Simulation summary

1. AlB2-type NbB2 (P6/mmm), sheared by +3% between the [11-20] and [0001] axes: optPBE-vdW electronic DOS in a window of about ±0.2 eV centered on the Fermi energy 0.369 states/eV per atom, Fermi velocity averaged over the Fermi surface 7.751 10⁵ m/s, E_strained − E_unstrained 5.683 meV atom⁻¹, shearing stress (τ) 6.319 GPa
2. cubic WInCl6 (F-43m): DFT (LDA) electronic DOS in a window of about ±0.2 eV centered on the Fermi energy 0.776 states/eV per atom